| compound | symmetry | case | method | off-center displacement of Cr [Å] |
|---|---|---|---|---|
| cubic BAs | F-43m | Cr on B's site, neutral, 3 unpaired electrons | r²SCAN | 0.13 |